DFT results

HSE06 hybrid DFT predicts that interstitial C near the polar-face SiO2/4H-SiC interfaces, model 3 (depth 5.0 Å in a-SiO2 from interface 2 with the C face (000-1) of 4H-SiC, bonding 1O+1Si (charge +2) and 1O+2Si (charge -2)) (remark: one site in one model; a metastable level; includes a wider rearrangement of the stack; this method missed its lab check) has a vertical (+1 → 0) level relative to the valence band maximum of 4H-SiC of 1.31 eV, a structural relaxation energy after vertical charging, q = +1 to q = 0 of 1.22 eV and a configuration-coordinate difference ΔQ between the +1 and 0 charge states of 1.8 amu^½ Å.
optB88-vdW//rev-vdW-DF2 gives RhCl(CO)2 on Si-terminated MnP-type RhSi(011) (cell axes b < a < c) pre-covered with 7.6 Cl/nm² (in-plane cell area 1.58 nm²) (remark: the same calculation in rev-vdW-DF2 missed its lab check on clean surfaces; the layer rearranges into a higher form than its reference, and a lower one may exist; an adsorbed state may be short-lived; it may split as it lands) an adsorption energy relative to that on the clean surface (positive = destabilized) of 1.51 eV.
HSE06 on r2SCAN geometries gives an O atom (bonded to 3 In at 2.02 to 2.04 Å) in amorphous In-Zn mixed oxide with a molar In-to-Zn ratio of 5:1 (quenched sample no. 7, free of defects) (remark: such values missed their lab check; a learned potential made the glass) a C_Q (e²qQ/h) of ¹⁷O of 6.06 MHz.
HSE06 hybrid DFT predicts that the oxygen–oxygen complex (O_{i}–O_{i}) in orthorhombic HfO2 (hafnium(IV) oxide) (Pca2_1, orthorhombic) (charge -1, spin 1/2, about C1 symmetry, nucleus: O with 3 Hf at 2.03 to 2.29 Å, 4.03 Å from the atom with the most spin) (remark: this charge is never the stable one; the electron may be partly the host's own) has an isotropic ¹⁷O HFCC of -4.23 MHz, an anisotropic part b of the ¹⁷O hyperfine interaction (A∥ = a_iso + 2b) of -4.55 MHz, a ¹⁷O NQCC of 1.99 MHz, a η_EFG of 0.29, an integrated spin magnetization in the atom's Voronoi volume of 0.025 electrons and a l = 0 projected spin population in the atom's PAW sphere of 0.001 electrons.
HISS predicts that N on O's site with added H near the interface of amorphous HfO2 on amorphous In3GaZn2O8 (0.5 Å into the amorphous In3GaZn2O8 from interface 1) (remark: one site in one model; the passivant doesn't stay bonded at the defect; not checked against measurements) has a dissociation energy for release of a free H atom, defect charge q = +1 in both initial and final states of 3.88 eV.
HSE06 on r2SCAN geometries predicts that an In atom (bonded to 5 O; 3.45 Å from the defect) at an O vacancy (charge +2; the missing O was bonded to 1 In and 3 Zn; nearest metals Zn at 2.2 Å, In at 2.3 Å, Zn at 2.3 Å, Zn at 2.5 Å and Zn at 3.3 Å) in amorphous In-Zn mixed oxide with a molar In-to-Zn ratio of 1:5 (remark: such values missed their lab check, which had only other elements; a learned potential made the glass) has a ¹¹⁵In quadrupolar coupling constant C_Q of 196 MHz.
DFT (PBEsol) predicts that the band of the In-O stretch of O bonded to In and Mo (mixed with the Mo-Cl stretch of Cl bonded to Mo; one mode per cell) at the reacting site after the step O-H* + MoO2Cl2 → O-MoO2Cl* + HCl on hydroxylated bixbyite In2O3(111) surface with 3.4 bridging OH/nm² (in-plane cell area of 1.8 nm²) (remark: not checked against measurements; noisy force constants; the product may have lower forms) has an infrared band strength per cell for out-of-plane polarisation of 3.9 km/mol.
HSE06 hybrid DFT predicts that the vacancy–zinc complex (V_{O}–Zn_{Al}) in α-aluminum(III) oxide (R-3c, rhombohedral) (charge 0, spin 1/2, about C1 symmetry, nucleus: Zn with 4 O at 1.96 to 2.17 Å, part of the defect and with the most spin) (remark: the isotropic part lacks core polarization) has a zinc-67 hyperfine interaction along the principal axis of weakest coupling of 207 MHz, a zinc-67 hyperfine interaction along the principal axis of intermediate coupling strength of 207 MHz and a ⁶⁷Zn principal hyperfine coupling constant (largest in magnitude) of 240 MHz.
RPBE on r2SCAN geometries gives rhenium diffusion by exchange with a vacancy in tetragonal MoSi2 (moly disilicide) (I4/mmm, tetragonal) (replacing molybdenum, with a molybdenum-site vacancy as its partner) (remark: not checked against measurements; may not be converged with the cell's size; a structure wasn't relaxed in its final electronic state) a solute–vacancy binding energy (positive = attractive) of 0.15 eV.
PBEsol on r2SCAN geometries gives Sc impurity in cubic RhAl (rhodium aluminide) (Pm-3m, cubic) (element-rich limits at μi = μi(pure element) or where a vacancy formation energy reaches zero, other compounds neglected) (remark: the same calculation in r2SCAN missed its lab check; may not be converged with the cell's size; this route is in doubt) an activation energy for Rh-vacancy-mediated diffusion at equilibrium under Rh-rich conditions, referenced to the most stable site of 9.89 eV and an Al-rich equilibrium activation enthalpy of diffusion via V_Rh, with its most stable site as the zero of energy of 4.09 eV.
B3LYP-D4/C-PCM with 12 explicit outer waters predicts that the monoanion [Sn(C2O4)(OH)3(H2O)]⁻ in water solution (octahedral, singlet, ligand bound by 2 carboxyl O; ligand, in any protonation state: oxalate) has a mean tin–carboxyl oxygen bond length of 2.141 Å, a mean Sn–OH bond distance of 2.032 Å, a d_avg(Sn–OH₂) of 2.198 Å, a hydrogen-bond number NHB (donor: solute, acceptor: outer waters) of 4 and a hydrogen-bond number NHB (donor: outer waters, acceptor: solute) of 7.
r2SCAN+rVV10 gives a 6-atom Co cluster on TiN(111), with a full layer of O in the places of the next N, and H on one O in three (lowest form found, unreacted with the surface) (remark: this method missed its lab check; a larger cell may hold a lower, longer shape; rests on an intact structure that is metastable against reacting with the surface; an idealized termination; the reference is hcp Co, though this method puts fcc lower) a formation energy per atom with respect to bulk metal of 1.95 eV.
rev-vdW-DF2 on r2SCAN+rVV10 geometries gives one F atom on free-standing monolayer H-phase WS2 with the closest cross-face pair of S vacancies (at the point of landing) a magnetic moment from the integrated net spin density of 1 μ_B.
r2SCAN meta-GGA gives an In atom (bonded to 5 O; 3.87 Å from the defect) at an O vacancy holding one H (charge -1; as H on metal; the missing O was bonded to 2 In and 1 Ga; nearest metals Ga at 1.5 Å, In at 1.8 Å, In at 2.3 Å, Ga at 3.0 Å and Ga at 3.3 Å) in amorphous In-Ga mixed oxide with a molar In-to-Ga ratio of 1:1 (remark: such values missed their lab check, which had only other elements; a learned potential made the glass; it may ionize in a larger cell; metals trap two of the electrons, and in HSE06 such forms are almost never as stable as charge +1) a ¹¹⁵In quadrupolar coupling constant C_Q of 296 MHz and a quadrupolar asymmetry of 0.88.
ωB97X-D3(BJ) predicts that gaseous Co(tmeda)(OOH)Cl (tmeda: tetramethylethylenediamine) has a total dipole moment of 6.67 D.
harmonic transition-state theory on optB88-vdW//rev-vdW-DF2 predicts that bond scission in COH* yielding CO* + H* on Si-terminated HfSi(210) (axes chosen so that b < c < a) (remark: the same calculation in rev-vdW-DF2 missed its lab check on barriers) has a decadic logarithm of the forward rate coefficient in s⁻¹ at 200 °C of 8.1, a decadic logarithm of the forward rate coefficient in s⁻¹ at 300 °C of 9.0, a decadic logarithm of the forward rate coefficient in s⁻¹ at 400 °C of 9.7 and a base-10 logarithm of the per-site reverse rate constant in s⁻¹ at 300 °C and unit coverages of 0.9.